Crystal & Case & Theory & Remark & Energy to remove that N from the film and insert it into the electrode [eV] \\
\hline
(0001)-oriented wurtzite AlN between shorted (111)-oriented aluminum electrodes & 8 cation planes thick, fcc Al strained to fit the film, abrupt single-domain model, polarized from bottom to top, with one N moved from the film's outermost layer into the electrode at the top interface, one per 58 Å², neutral cell & PBEsol with a finer k-mesh on r2SCAN+rVV10 geometries & not checked against measurements; an electrode reconstructed & 3.23 \\